First-principles data

Formula; System; Functional; Remark; Bond length Ge-H (q = 0) [angstrom]; Harmonic Ge–H stretching wavenumber in charge state 0 [1/cm]; Anharmonic germanium-hydrogen stretching wavenumber, charge 0 [1/cm]; Harmonic vibrational frequency of the Ge-D stretch, charge 0 [1/cm]; Ge-D stretch frequency including anharmonicity, defect charge 0 [1/cm]
N on Si's site with added H near the interface of pseudomorphic Si0.75Ge0.25 on Si(001); z = 0.3 Å into Si0.75Ge0.25, with z = 0 at interface 1; DFT-r2SCAN; "one site in one model; the passivant doesn't stay bonded at the defect; this method missed its lab check"; 1.516; 2157; 2051; 1536; 1484